rhombohedral CoTcO₃ (No. 161)
functional: r2SCAN linear response, mean field
mean-field Néel temperature T_N from linear-response theory: 679 K

tetragonal CaFe₂S₄ (No. 125)
functional: r2SCAN linear response, mean field
mean-field Néel temperature T_N from linear-response theory: 1808 K

NiSe (P63/mmc)
functional: r2SCAN linear response, mean field
mean-field Néel temperature T_N from linear-response theory: 722 K

hexagonal CsVI₃ (No. 194), transition: Néel
functional: r2SCAN linear response
mean-field Néel temperature T_N from linear-response theory: 291 K
paramagnetic Curie temperature θp from linear-response theory: -251 K